First-principles data

## tetragonal MnFe2Pd9 in P4/mmm, tetragonal
r²SCAN results
remark: metallic, and in good metals electrons carry most of the heat
bulk/shear modulus ratio: 2.60
longitudinal wave speed cL: 5.03 km s⁻¹
shear wave velocity: 2.54 km s⁻¹
Debye velocity: 2.84 km s⁻¹
ΘD: 347 K
theoretical minimum κL: 0.94 W/m-K

## tetragonal FeAu2 in I4/mmm, tetragonal
r²SCAN results
remark: metallic, and in good metals electrons carry most of the heat
bulk/shear modulus ratio: 4.64
longitudinal wave speed cL: 3.50 km s⁻¹
shear wave velocity: 1.43 km s⁻¹
Debye velocity: 1.62 km s⁻¹
ΘD: 192 K
theoretical minimum κL: 0.56 W/m-K

## monoclinic yttrium orthosilicate in P21/c, monoclinic
r²SCAN results
bulk/shear modulus ratio: 2.39
longitudinal wave speed cL: 7.03 km s⁻¹
shear wave velocity: 3.64 km s⁻¹
Debye velocity: 4.08 km s⁻¹
ΘD: 523 K
theoretical minimum κL: 1.5 W/m-K

## monoclinic Ba3Pd2Sb4 in C2/m, monoclinic
r²SCAN+rVV10 results
remark: metallic, and in good metals electrons carry most of the heat
bulk/shear modulus ratio: 2.21
longitudinal wave speed cL: 3.41 km s⁻¹
shear wave velocity: 1.81 km s⁻¹
Debye velocity: 2.02 km s⁻¹
ΘD: 194 K
theoretical minimum κL: 0.40 W/m-K